formula, symmetry, method, calculated TB-mBJ bandgap [eV]
lithium aluminum telluride (LiAlTe2), No. 122, mBJ, 3.06